Computed values

Within PET-OMat-S (machine-learned potential), Er2RuAu3Sn2 (space group #115) is found to have a shear modulus (Hill average) of 13.11 GPa, a Young's modulus (Hill average) of 37.29 GPa, a highest zone-centre vibration of the computed cell of 149.9 cm⁻¹, a Poisson's ratio (Hill average) of 0.422, a longitudinal speed of sound in a polycrystal of 2.778 km/s and a transverse speed of sound in a polycrystal of 1.020 km/s.

Within HSE06, the VSn2 (101) surface (space group #140) (6.2 Å thick) (remark: doubtful: it includes the strain energy of another functional's geometry) is found to have a surface energy of 0.69 J/m2.

Within DD-RSH-CAM, Zn3InAlSe6 (space group R3) is found to have a computed widest gap near the Fermi level of 2.741 eV and a computed gap between filled and empty levels of 2.741 eV.

Within r2SCAN0, CsHSe (space group #2) is found to have a computed widest gap near the Fermi level of 4.713 eV and a computed gap between filled and empty levels of 4.713 eV.